Crystal  Symmetry  System  Method  Remark  Result  observed
Cu2InAlO4  Imm2  +1% (100) biaxial strain, out-of-plane dimension fixed  DFT (PBE)  doubtful  harmonic mean of the directional hole effective masses 3.360 m_e  -
TiRu  R-3m  -  LAK  -  electronic DOS in a window of about ±0.2 eV centered on the Fermi energy 0.710 states/eV per atom; average Fermi velocity 5.569 10⁵ m/s  -
VPt2Si3  Pmc21  +2.4% biaxial strain in the (001) plane  PET-OMAD-S (machine-learned potential)  -  E(ε) − E(0) 17.43 meV per atom; average in-plane stress (tensile positive) 7.942 GPa  -
Hf2ZrTiN4  P2/m  -1% isotropic strain within the (001) plane  PET-OMat-S (machine-learned potential)  -  volume 11.2 A^3/atom  -
rock salt SnS  -  -  PBEsol+SOC  -  theoretical Eg^dir 0.167 eV  SnS (orthorhombic, Pnma): smallest direct gap 1.3 eV (bulk)
ZrSiO4  P-6m2  -  r2SCAN meta-GGA  doubtful  harmonic mean of the directional hole effective masses 2.329 m_e  -
In3Al2As4Sb  Cm  -  DFT (PBE)  -  conduction-band effective mass 0.03 m_e  -
GeSi11  R3  -  optB88-vdW  -  harmonic mean of the directional hole effective masses 0.263 m_e  -
α-MoSi2  I4/mmm  under uniaxial strain of -2.4% in the [001] direction  DFT (PBEsol)  -  electronic DOS in a window of about ±0.2 eV centered on the Fermi energy 0.080 states/eV per atom  -
Sn3N4  P31c  -  MACE-MPA-0 (machine-learned potential)  -  bulk modulus B0 112 GPa  Sn3N4 (γ, spinel, Fd-3m): bulk modulus 149 GPa (equation of state)
LiMnAs  P4/nmm  under uniaxial strain of -1% in the [110] direction  DFT (PBEsol)  -  lattice parameter along the a axis 3.662 Å; c-axis length 6.370 Å; density 5.319 g/cm3; ⟨dNN⟩ 2.477 Å; shortest Li nearest-neighbour distance 2.655 Å; maximum first-shell bond length around lithium 2.847 Å  unstrained LiMnAs (LiMnP type, P4/nmm): density 4.02 g/cm³ (measured density)
YLuCl6  -  sheet, in-plane εxx = εyy = +3%  DFT (PBE)  -  ionization potential (IP) 8.35 eV  -
VNiSi  F-43m  -  DFT (PBE)  without LO-TO splitting  highest Γ-point phonon frequency 322 cm-1  -
RuCoSi4  P4/mmm  -  SevenNet-0 (machine-learned potential)  -  volume 13.9 A^3/atom  -
Ni2Mo  P6_3/mmc  -  PET-OMat-S (machine-learned potential)  -  volume 12.2 A^3/atom  -
CaPt5  P6/mmm  +2% biaxial strain in the (11-20) plane  PET-OMat-S (machine-learned potential)  -  volume 18.9 A^3/atom  -